Computed values

The complex formed by substitutional Si on the B site and substitutional Si on the B site in hexagonal BN (at the measured lattice, charge +1, spin 1/2, about C1 symmetry, nucleus: N with 3 B at 1.45 Å, 3.07 Å from the atom with the most spin) was studied in PBEsol on HSE06 geometries, where its isotropic part of the nitrogen-14 hyperfine tensor equals 12.1 MHz, its nitrogen-14 anisotropic hyperfine parameter (A∥ − a)/2 equals 2.92 MHz, its C_Q(¹⁴N) equals 0.23 MHz and its local spin population from Voronoi analysis equals 0.068 electrons.

Within HSE06 hybrid DFT, substitutional Na on the Al site in aluminum nitride (AlN) (charge +1, spin 3/2, about C3v symmetry, nucleus: N with 3 Al at 1.88 to 1.91 Å and 1 Na at 2.19 Å, with the most spin, mean of 3 alike) is found to have an isotropic part of the nitrogen-14 hyperfine tensor of 6.27 MHz, a nitrogen-14 anisotropic hyperfine parameter (A∥ − a)/2 of 11.4 MHz, a C_Q(¹⁴N) of 5.12 MHz, an asymmetry parameter η of 0.02, a local spin population from Voronoi analysis of 0.726 electrons and a s-orbital spin population in the atom's PAW sphere of 0.016 electrons.

The complex formed by substitutional Li on the Ga site and Li at an interstitial site in gallium nitride (GaN) (charge 0, spin 1/2, about Cs symmetry, nucleus: N with 4 Ga at 1.93 to 1.95 Å, 2.98 Å from the atom with the most spin, mean of 2 alike) was studied in DD-PBE0 on HSE06 geometries, where its isotropic part of the nitrogen-14 hyperfine tensor equals 3.12 MHz, its nitrogen-14 anisotropic hyperfine parameter (A∥ − a)/2 equals 3.29 MHz, its C_Q(¹⁴N) equals 0.39 MHz and its local spin population from Voronoi analysis equals 0.058 electrons.

Within HSE06 hybrid DFT, the complex formed by substitutional Al on the Si site and substitutional Ti on the Si site in beta-Si₃N₄ (charge 0, spin 1/2, about C1 symmetry, nucleus: N with 2 Si at 1.77 Å and 1 Al at 1.90 Å, with the most spin) is found to have an isotropic part of the nitrogen-14 hyperfine tensor of 24.5 MHz, a nitrogen-14 anisotropic hyperfine parameter (A∥ − a)/2 of 34.1 MHz, a C_Q(¹⁴N) of 3.95 MHz, an asymmetry parameter η of 0.51, a local spin population from Voronoi analysis of 0.687 electrons and a s-orbital spin population in the atom's PAW sphere of 0.018 electrons.

The complex formed by substitutional B on the Si site and substitutional B on the Si site in sinoite (Si₂N₂O) (charge -1, spin 1/2, about C1 symmetry, nucleus: N with 2 B at 1.68 to 1.69 Å and 1 Si at 1.79 Å, with the most spin) was studied in r²SCAN on HSE06 geometries (remark: in a test radical the isotropic part was over 25% off the all-electron value), where its isotropic part of the nitrogen-14 hyperfine tensor equals 58.4 MHz and its nitrogen-14 anisotropic hyperfine parameter (A∥ − a)/2 equals 39.6 MHz.